First-principles data

| Formula | Symmetry | Method | Result |
|---|---|---|---|
| iron palladium fluoride FePdF5 | P21/c, #14 | DFT-r2SCAN | atomic volume 12.8 Å³ per atom |
| Cd3BeS4 | I-42m | r2SCANh | ΔEf -0.91 eV atom⁻¹ |
| P4O3S6 | P21/m, #11 | r2SCAN+D4 | net magnetic moment μ 0.00 μB per atom |
| YGe2SbSe6 | R3, #146 | rev-vdW-DF2 | theoretical density 5.06 g/cc; E_hull (compound itself excluded from the hull) 27 meV/atom |
| CaGeP2 | I-42d, #122 | r2SCAN+rVV10 | theoretical density 3.20 g/cc; E_hull (compound itself excluded from the hull) 95 meV/atom; cohesion energy 3.98 eV atom⁻¹ |
| U3Bi2N2 | I4/mmm | DFT-PBE | net magnetic moment μ 0.86 μB per atom |
| silver manganese fluoride Ag2MnF6 | P-31m, #162 | r2SCAN+U | calculated Eg^dir 1.61 eV |
| Ba2SrUO6 | R-3 | DFT-r2SCAN | r2SCAN high-frequency relative permittivity 3.90 |